{"compound": "4H-silicon carbide", "system": "Zn(C) center, 4H polytype, hexagonal (h) C site, neutral, 2 unpaired electrons, averaged over directions", "method": "HSE06 (partly with r²SCAN force constants) + T-matrix and Boltzmann transport", "remark": "the same calculation in r2SCAN missed its lab check; leaves out scattering by the defect's spin or reorientation; may not be converged in the phonon mesh; rough, as it's largely extrapolated to long waves; from a small supercell, whose images affect the defect strongly", "lattice thermal conductivity (LTC) with 1 × 10^21 defects/cm^3 at T = 300 K [W/(m·K)]": 47.8}